r2SCAN predicts that trigonal Sc2Ni3PtGa2 [P3m1] has a shear modulus μ of 47.3 GPa, a Young modulus of 128 GPa, a Poisson's ratio ν of 0.35, a density ρ of 8.32 g/cm^3, a bulk modulus B of 139 GPa and a Ranganathan–Ostoja-Starzewski anisotropy index of 0.16. r2SCAN gives hexagonal ordered Ti2Ga0.5Al0.5C [P-6m2] a shear modulus μ of 122 GPa, a Young modulus of 287 GPa, a Poisson's ratio ν of 0.18, a density ρ of 4.72 g/cm^3, a bulk modulus B of 148 GPa and a Ranganathan–Ostoja-Starzewski anisotropy index of 0.02.